First-principles data

## SiO2 on the polar faces of 4H-SiC, C dangling bond (backed by three Si, a C adatom over a second-layer C) with N in place of the C (charge 0; 0.3 Å into the amorphous SiO2 from the interface at the Si face (0001) of 4H-SiC; nearest its centre are N at 0.0 Å, Si at 1.8 Å and Si at 1.8 Å) in a stack
PBEsol on HSE06 geometries results
remark: atoms' shifts narrowly missed their lab check; one small model of the interface; atoms move off their sites
defect-induced Si 2p core-level binding-energy shift without final-state effects, for an individual atom 3.8 Å from the defect centre: -0.21 eV

## AuAl2 (No. 225), gold-site tungsten
optB86b-vdW on r²SCAN geometries results
remark: not checked against measurements
W impurity formation energy, referenced to bulk W and bulk Au: 3.37 eV

## gaseous Co(C2Me2)(CO)2(NO), name: (2-butyne)dicarbonyl(nitrosyl)cobalt
ωB97M-V without VV10//ωB97X-D3(BJ) results
remark: spin-contaminated
permanent dipole moment (PDM): 3.64 D

## HCOOH* → CHOH* + O* on Ru(0001) precovered with 1.3 cod nm⁻², 1.59 nm² cell, cod: 1,5-cyclooctadiene
harmonic transition-state theory on optB88-vdW//rev-vdW-DF2 results
remark: the same calculation in rev-vdW-DF2 missed its lab check on clean surfaces' barriers; any barrier to entering the layer is left out
log10 of the reactive sticking coefficient at 300 °C, neglecting site blocking by the layer: -4.0

## oxygen vacancy near the a-Al2O3/β-Ga2O3(-201) interface, 3.7 Å into the amorphous Al2O3 from interface 1, at a site bonded to 3 Al, Fermi level at the VBM of β-Ga2O3, against O2 molecules
HSE06 hybrid DFT results
remark: one site in one model; a lower structure may be missing; not checked against measurements
formation energy for a defect charge of +2: -1.70 eV

## antipolar orthorhombic (Pbca) Hf0.5Zr0.5O2 with Al on 12.5% of the cation sites and W on 6.25% of the cation sites, stress-free, one quasi-random Hf13Zr13Al4W2O64 cell
HSE06 on r²SCAN+rVV10 geometries results
remark: not checked against measurements
calculated E_g (counting any defect levels): 3.71 eV

## β-Si3N4(0001) termination carrying 6.0 NH2 + 6.0 NH per nm², Cr atom (in C5CrO5; bonded to 5 C, and to N of the surface) of the adsorbed product of the step Cr(CO)6 → Cr(CO)5* + CO, coverage 0.67 × 10¹⁴ cm⁻²
r²SCAN on r²SCAN+rVV10 geometries results
remark: the product may have lower forms
Bader effective charge of chromium in the ground state: 1.24 e
QTAIM charge of Cr in the presence of the core hole, including the hole's charge: 1.04 e
extra electrons in the adsorbate's Bader volumes with the core hole relative to the ground state (overestimate of charge transfer): 0.17

## m-ZrO2(-111) fluorinated to 18.0 F per nm², top Zr atom (originally bonded to 6 F; already out on the surface, 6.4 Å from its lattice site) carrying 1 N2H4, rebuilt surface structure, A_cell = 1.33 nm²
r²SCAN+rVV10 results
remark: a state may be metastable; includes a rearrangement of the surface; the surface has many rebuilt forms, and lower ones may exist; the surface is metastable, as it has a lower form
Bader charge of the Zr atom: 2.77 e
Q_Bader(ligands, total): 0.20 e
outward displacement of the Zr atom: -1.44 Å
shortest Zr–surface bond length: 2.07 Å
number of remaining Zr–surface bonds: 5

## gas-phase ligand exchange SiH2I2 + Al(N(CH3)2)3 → SiHI2N(CH3)2 + AlH(N(CH3)2)2
PBE0-D3(BJ)//ωB97X-D3(BJ) results
remark: not checked against measurements; the saddle lies below the separated products; part of the path wasn't followed, so the barrier may be higher; a far lower saddle may exist
enthalpy change from the separated reactants to the singlet activated complex at 298 K: -15.8 kJ mol⁻¹

## amorphous In-Ga-Zn oxide (In:Ga:Zn = 1:3:2), Ga atom (bonded to 5 O; to 4 O without the defect; 3.17 Å from the defect) at an O vacancy (charge +2; the missing O was bonded to 2 Ga and 1 Zn; nearest metals Ga at 1.9 Å, Zn at 2.1 Å, Ga at 2.6 Å, Ga at 3.2 Å and Zn at 3.3 Å)
r2SCAN meta-GGA results
remark: such values missed their lab check; a learned potential made the glass
quadrupole interaction constant C_Q of the ⁷¹Ga nucleus: -27.7 MHz
electric field gradient asymmetry parameter: 0.46

## free-standing (001) slab of antipolar orthorhombic (Pbca) HfO2 with 6 cation layers, hkl with respect to a = 10.0 Å, b = 5.2 Å, c = 5.0 Å, bare surfaces, 1 Ti on Hf sites per 52 Å² supercell, dopants in cation layer 2 from the surface
one-shot HSE06 on r²SCAN+rVV10 orbitals and geometries results
remark: not checked against measurements; the k-mesh can miss a band edge
ionization energy (IE) on the side nearer the dopant atoms: 7.65 eV
ionization energy I of the face farther from the dopants: 7.84 eV
electron affinity (E_vac − E_C), near-dopant face: 3.58 eV
depth of the conduction band minimum below the vacuum level of the far face: 3.78 eV
calculated E_g (counting any surface states): 4.07 eV

## CH3C(O)2CC(O)O* dissociation into CH3C(O)O* and CC(O)O* on Rh(100)
rev-vdW-DF2 results
remark: not checked against measurements
surface reaction energy ΔE, each adsorbate in its own cell: -0.72 eV